{"compound": "amorphous Si3N4 slab bearing 4.3 NH2 and 4.3 NH per square nanometer of surface", "system": "band of the antisymmetric Si-N stretch of N bonded to Hf and three Si (the higher in wavenumber of 2 such; 2 modes per cell) at the reacting site after the step N-H* + HfCl4 → N-HfCl3* + HCl, A_cell = 1.2 nm²", "method": "r2SCAN+rVV10", "remark": "one small patch, and a learned potential made the glass; the product may have lower forms", "mean bond distance of the stretching bonds [Å]": 1.777, "axial component of the bond's Cartesian interatomic force constant [eV/Å²]": 12.0, "relative contribution of the named vibration to the band [%]": 46}